{"compound": "YScGaN3", "space_group": "P3m1", "system": "-1.5% biaxial strain in the (0001) plane", "method": "DFT (PBE)", "V/N [Å³ per atom]": 11.7}
{"compound": "LuBi2O4Cl", "space_group": "P4/mmm", "method": "DFT (PBEsol)", "bulk modulus K [GPa]": 79}
{"compound": "Pb2TiSnO6", "space_group": "P4/mmm", "system": "at p = 15 GPa", "method": "DFT (PBEsol)", "hole effective mass m_h* harmonically averaged over directions [m₀]": 0.429}
{"compound": "GeZrO4", "space_group": "Cmmm", "method": "DFT (PBE)", "hole effective mass m_h* harmonically averaged over directions [m₀]": 1.769, "ΔE (vs. P-4m2 phase) [meV atom⁻¹]": -150.0}
{"compound": "ZrHf3O8", "space_group": "Cmmm", "system": "+3.6% shear strain between [001] and [100]", "method": "DFT (PBE)", "average nearest-neighbor distance [angstrom]": 2.095, "shortest O–X distance (X in the first shell) [angstrom]": 2.080, "d_max from O to its first coordination shell [angstrom]": 2.133}
{"compound": "WMoP2Br2", "space_group": "P-6m2", "method": "rev-vdW-DF2", "formation energy per atom [eV atom⁻¹]": -0.05}
{"compound": "Cd3SSe2", "space_group": "R3", "system": "+2% biaxial strain in the (0001) plane", "method": "PBE+D3(BJ)", "computed band gap [eV]": 0.69}
{"compound": "Ag2CuSn", "space_group": "P21/m", "system": "+3% biaxial strain in the (100) plane", "method": "DFT (LDA)", "V/N [Å³ per atom]": 16.6}
{"compound": "CdSnSTe", "space_group": "R3m", "method": "MACE-MPA-0 (machine-learned potential)", "remark": "without LO-TO splitting", "highest phonon wavenumber at q = 0 (without LO–TO splitting) [cm-1]": 155}
{"compound": "V2FeNiS2", "space_group": "Pm", "method": "DFT (PBE)", "formation energy per atom [eV atom⁻¹]": -0.35}
{"compound": "cubic perovskite KNiF3", "system": "ε_biax = +1.6% in the (001) plane", "method": "DFT (PBE)", "remark": "doubtful", "V/N [Å³ per atom]": 13.4}
{"compound": "AgGaOS", "space_group": "P3m1", "method": "SevenNet-l3i5 (machine-learned potential)", "V/N [Å³ per atom]": 16.8}